compound & space group & functional & density of states within about 0.2 eV of the Fermi level [states/eV per atom] \\
\hline
intermetallic Ru$_{3}$RhAl$_{4}$ & I4/mmm & LDA & 0.577 \\